Simulation summary

Crystal & Symmetry & Theory & Result & expt. \\
\hline
irarsite (IrAsS) & P213 & vdW-DF3-opt2 & ρ_calc 10.08 g/cm3; formation energy with respect to competing phases -149 meV atom⁻¹ & IrAsS (pyrite-type derivative): density 10.23 g/cm³ (298 K, X-ray density) \\
Cs3NbTe4 & Cmc21 & GGA-PBE & ρ_calc 4.10 g/cm3; formation energy with respect to competing phases -43 meV atom⁻¹; crystal binding energy relative to isolated atoms 3.20 eV/atom & - \\
platinum iodide (PtI₂) & I4₁/a & r2SCAN+rVV10 & ρ_calc 7.85 g/cm3; crystal binding energy relative to isolated atoms 3.16 eV/atom & PtI2 (P21/c): density 7.65 g/cm³; PtI2 (phase not stated): cohesive energy 2.87 eV per atom (heats of formation) \\
FeSbO4 & I41/a & r2SCAN+U & ρ_calc 6.01 g/cm3; formation energy with respect to competing phases -80 meV atom⁻¹ & FeSbO4 (rutile, P42/mnm): density 6 g/cm³ (powder) \\
SiH₃(OH) & Cc & r2SCAN+D4 & ρ_calc 1.21 g/cm3; formation energy with respect to competing phases 172 meV atom⁻¹ & - \\
K3Ag4O8 & Cmmm & r²SCAN & ρ_calc 4.44 g/cm3; formation energy with respect to competing phases 69 meV atom⁻¹; crystal binding energy relative to isolated atoms 3.03 eV/atom; N(EF) 0.35 per eV per atom & - \\
potassium chromium telluride (KCrTe₂) & P3̄m1 & r²SCAN & ρ_calc 4.83 g/cm3; formation energy with respect to competing phases -41 meV atom⁻¹; crystal binding energy relative to isolated atoms 3.04 eV/atom & - \\
monoclinic FeGe & - & GGA-PBE & ρ_calc 7.70 g/cm3; formation energy with respect to competing phases 28 meV atom⁻¹; crystal binding energy relative to isolated atoms 4.42 eV/atom; N(EF) 0.46 per eV per atom & - \\